Calculated properties

At the r2SCAN+U+rVV10 level, Cu(H₃PO₄)₂(H₂PO₄)₂ (space group #2) shows a magnetization M of 0.00 μ_B/atom. According to r²SCAN, Pa(SO4)2Br (space group P-3m1) has an in-plane electron effective mass m*_ab of 21 m_0 and an electron effective mass along c of 2.0 m_0. At the HSE06 level, Ba₂AuSb₂ (space group #12) shows a bandgap calculated with spin–orbit coupling (SOC) of 0.00 eV. At the r²SCAN level, Hf₂Zn₃In₃ (space group #47) shows a heat of formation of -0.23 eV atom⁻¹. According to r²SCAN, Hf₂Ir₂Sn (space group #127) has a density of states at the Fermi energy of 0.15 per eV per atom. At the r2SCAN+rVV10 shifted to the HSE06 gap level, PaSbS₄ (space group #12) shows an index of refraction for 589 nm light polarized perpendicular to the bc-plane of 2.65, a RI at 589 nm (along b) of 3.38 and a refractive index n in the crystallographic c direction at λ = 589 nm of 3.55. According to r²SCAN, La₁₀Ga₃Bi₃ (space group #189) has an atomic volume of 33.3 Å³/atom. At the r²SCAN level, KSb(PO₄)₂ (space group #148) shows an average net Bader charge per K atom of 0.91 e, an average net Bader charge per Sb atom of 3.25 e, an average net Bader charge per P atom of 3.88 e and an average net Bader charge per O atom of -1.49 e. At the r²SCAN level, LaIr₃Pt₂ (space group #191) (remark: metallic, and in good metals electrons carry most of the heat) shows a carrier thermal conductivity at room temperature according to the Wiedemann–Franz law of 24 W/m·K, a bulk/shear modulus ratio of 2.31, a longitudinal sound velocity of 4.58 km/s, a v_t of 2.40 km/s, an average elastic wave velocity v_m of 2.68 km/s, a Debye temperature of 304 K and a minimum lattice contribution to the thermal conductivity of 0.76 W/m·K. At the r2SCAN+rVV10 level, RbLiAg₂Cl₄ (space group #23) shows an effective mass of electrons along the crystallographic a axis of 0.40 m_0, a b-axis electron effective mass of 0.47 m_0 and an electron effective mass along c of 0.78 m_0. At the r²SCAN level, La₂FeZnC (space group #123) shows a plasma energy of 2.58 eV, a r.m.s. Fermi speed of 2.82 ×10⁵ m/s, a ρ_0 × λ of 24.6 ×10⁻¹⁶ Ω m², a lowest Drude plasma frequency of 1.95 eV, a largest principal plasma frequency of 2.84 eV and a resistivity scaling figure of merit ρλ for the best axis of 20.9 ×10⁻¹⁶ Ω m². According to r²SCAN, BaAu₆Sb₂ (space group #123) has a mean Ba Bader volume of 28.6 Å^3, a mean Au Bader volume of 21.1 Å^3 and a mean Sb Bader volume of 27.6 Å^3. According to r²SCAN, TaPt₃ (space group #59) has an elastic modulus c11 of 455 GPa, an elastic modulus c12 of 183 GPa, an elastic modulus c13 of 212 GPa, an elastic modulus c22 of 482 GPa, an elastic modulus c23 of 193 GPa and an elastic modulus c33 of 446 GPa. According to r²SCAN, Y₆P₂TeSe₃ (space group #12) has a 4d orbital population per Y atom (occupied states) of 2.1, a 3p orbital population per P atom (occupied states) of 3.9, a mean energy of the filled phosphorus 3p states measured from the Fermi level of -3.59 eV, a 5s orbital population per Te atom (occupied states) of 1.6, a mean energy of the filled tellurium 5s states measured from the Fermi level of -12.95 eV and a 5p orbital population per Te atom (occupied states) of 4.5. According to r²SCAN, Ba2MgAl2 (space group C2/m) has a reflectivity for light of wavelength 450 nm of 53 %, a reflectivity for light of wavelength 550 nm of 52 %, a reflectivity for light of wavelength 633 nm of 50 % and a reflectivity for light of wavelength 650 nm of 49 %. According to r²SCAN, TlPrMo2O8 (space group Pbcn) has an energy spacing of the two uppermost valence bands of 0.00 eV.